Computed values

At the PBEsol+DMFT level, Pt substituting for Ni (4-fold site) in Ni2VS4 (space group Imma) (1 in 8) shows a largest lasting magnetic moment of any d shell in the paramagnetic regime of 0.834 Bohr magnetons and a max. instantaneous d moment of 1.974 Bohr magnetons. According to MACE-MPA-0 (machine-learned potential), Ca2IrGaO6 (space group No. 12) has a G_H of 44.91 GPa, a Hill-averaged Young's modulus of 122.4 GPa, a maximum phonon frequency at Γ (simulation cell) of 673.2 1/cm, a Poisson's ratio (Voigt–Reuss–Hill average) of 0.362, a polycrystalline longitudinal sound velocity of 5.790 km/s and a transverse sound velocity v_t of the polycrystalline aggregate of 2.689 km/s. According to r2SCAN, the V_Zr^{0} defect in ZrTiGeSi3 (space group No. 20) (periodic cell with 36 atoms) (remark: doubtful: the result may have an error that comes from the set-up or the analysis) has an avg. 1NN radial relaxation around the defect (+ outward, − inward) of -0.091 Å. According to PBEsol+DMFT, Zr3Rh2AuAl3 (space group No. 189) has a computed band-gap energy of 0.00 eV. According to BEEF-vdW, HfNb2Mo3 (space group P4/mmm) has a density of states within about 0.4 eV of the Fermi energy of 1.056 states/eV per atom. At the PBEsol level, Nb7V (space group I4/mmm) shows a density of states within about 0.4 eV of the Fermi energy of 1.427 states/eV per atom. At the r2SCAN level, the (10-10) facet of Sc2Hf3N4 (space group No. 164) (thickness t = 5.5 Å) shows a mean nearest-neighbour (NN) spacing of 2.085 Å, a vertical distance between the film's topmost and bottommost nuclei of 4.335 Å and a shortest interatomic distance of 2.007 Å. According to vdW-DF-C09, the (1 1 0) facet of LiTaIrAl (space group No. 216) (thickness t = 10.8 Å) has a WF of 3.48 eV. At the HSE06 level, the In_As^{0} defect (site 6 of 7) in In5Al2As7 (space group No. 1) (periodic cell with 28 atoms) (remark: doubtful) shows a total magnetic moment per cell of 0.000 Bohr magnetons. According to PBEsol, the Br_F defect in Rb2ScAgF6 (space group No. 139) (1/18 substitution) has a substitution energy E_sub of 2.58 eV. At the HSE06 level, Ga substituting for Al (next to 3 Co) in CoCuAl3 (space group R3m) (1 in 21) shows a density of states within about 0.4 eV of the Fermi energy of 0.300 states/eV per atom, a spin polarisation in the vicinity of the Fermi level of -18.21 %, a total magnetic moment per cell of 13.13 Bohr magnetons and a maximum local spin moment of 1.883 Bohr magnetons. At the optB86b-vdW level, the (10-10) facet of TiWP2 (space group No. 164) (thickness t = 11.0 Å) shows a density of states within about 0.2 eV of the Fermi energy of 0.779 states/eV per atom. At the HISS+SOC level, the (11-20) surface of Zn5S2SeTe2 (space group R3m) (8.1 Å film) shows a computed smallest valence-to-conduction band gap at the same k-point of 3.025 eV. According to r²SCAN+SOC, the (0 1 0) facet of Sr3InAlSi2 (space group No. 44) (thickness t = 7.2 Å) (remark: doubtful: it includes the strain energy of another functional's geometry) has a specific surface energy of 0.89 J/m2. At the r²SCAN+SOC level, the Sc_Ga^{0} defect (site 2 of 3) in Sc4PdGa3 (space group No. 25) (pure-element reservoirs, 32-atom supercell) (remark: doubtful: it includes the strain energy of another functional's geometry) shows an energy of formation of 1.88 eV. According to r²SCAN+rVV10+SOC, the Sb_Zr defect in Tl2ZrS3 (space group No. 11) (1/4 substitution) has a substitution energy E_sub of 5.15 eV. At the PET-OMat-S (machine-learned potential) level, the (10-11) facet of Pt4Cu (space group No. 166) (thickness t = 4.7 Å) shows a specific surface energy of 1.71 J/m2. According to HSE06, a (110) slab of lead hexafluorozirconate (thickness ~9 Å, Br replacing the outermost F atoms) has an electron affinity of 3.29 eV. According to LDA, a (100) film of CsCdAs (about 9 Å thick (on the ordered crystal's own axes)) has an electron affinity of 2.46 eV. According to HISS, AsPTe3 (space group No. 12) has a computed band-gap energy of 0.40 eV. According to PBEsol, the O_i^{0} defect in nickel monoaluminide (space group No. 164) (periodic cell with 54 atoms) has a density of states within about 0.4 eV of the Fermi energy of 1.030 states/eV per atom, a spin polarisation in the vicinity of the Fermi level of -22.56 %, a total magnetic moment per cell of 5.898 Bohr magnetons and a maximum local spin moment of 0.450 Bohr magnetons. According to PBEsol, the Au_Ir defect in Hf5Ir3 (space group No. 193) (16.7% Au doping) has a density of states within about 0.4 eV of the Fermi energy of 0.858 states/eV per atom. According to BLYP+D3, Ga2AlPAs2 (space group No. 5) has a computed largest gap near E_F of 1.366 eV and a computed energy separation between the highest filled and lowest empty states of 1.366 eV. At the r2SCAN level, MoNi8 (space group No. 139) shows a unit-cell edge length a of 7.455 Å and a cell length c of 3.533 Å.